First-principles data

## gas-phase reaction Hf(CH3O)3Cp + cyclo[CH2SiH2CH2SiH2] → Hf(CH2SiH2CH2SiH2OCH3)(CH3O)2Cp, second reactant: a molecular model of a carbosilane ring of two Si; surface modeled: a low-k organosilicate
transition-state theory with Eckart tunneling on PW6B95-D3(BJ)//ωB97X-D3(BJ) results
remark: not checked against measurements
log10 k at 100 °C (high-pressure limit, k in cm³ molecule⁻¹ s⁻¹): -23.4
log10 k at 200 °C (high-pressure limit, k in cm³ molecule⁻¹ s⁻¹): -22.1
log10 k at 300 °C (high-pressure limit, k in cm³ molecule⁻¹ s⁻¹): -21.2
log10 k at 400 °C (high-pressure limit, k in cm³ molecule⁻¹ s⁻¹): -20.5